Computed values

compound	symmetry	case	experimental value	method	remark	result
minrecordite CaZnC₂O₆	-	-	refractive index = 1.75 (minrecordite, at 589 nm, in the basal plane)	G0W0+BSE	-	Eb (lowest direct exciton) 2.465 eV; lowest bright exciton energy 6.585 eV; refractive index at 589 nm including excitonic effects 1.756
HfRu₂Cu	P4/mmm, no. 123	at p = 8 GPa	-	r2SCAN meta-GGA	-	unit cell dimension a 3.873 Å; c-axis lattice parameter 3.755 Å; ρ 13.09 g cm⁻³; average distance from each atom to its closest neighbor 2.697 Å; shortest Ru–neighbor distance in the first coordination shell 2.697 Å; largest Ru–ligand distance in the first coordination shell 2.739 Å
Hg₂Zn₂SSe₃	R3m, no. 160	-	-	r2SCAN meta-GGA	-	E_f -0.50 eV atom⁻¹
HfV2TiN2	Pm	-	-	SevenNet-l3i5 (machine-learned potential)	doubtful: it relaxed to a cell whose proportions differ from the given one's by over 8%	mean atomic volume 12.1 A^3/atom
Ni₂Cu	P2/m, no. 10	-	-	DFT (PBEsol)	-	E_f 0.03 eV atom⁻¹
YAl₃O₆	R-3, no. 148	-	-	HSE06 hybrid DFT	-	E_f -3.16 eV atom⁻¹
Ni2CuSn	Amm2	-	-	DFT (PBEsol)	-	E_f -0.17 eV atom⁻¹
Na₂Mg₂AsP	P-4m2, no. 115	fixed Na₂Cd₂AsP cell	-	TPSS	-	mh* (harmonic average over directions) 0.291 m₀